(112̄0) C₂GePb₃ surface (#156), film thickness 6.0 Å by r²SCAN (remark: doubtful: it includes the strain energy of another functional's geometry) → surface energy -0.16 J/m²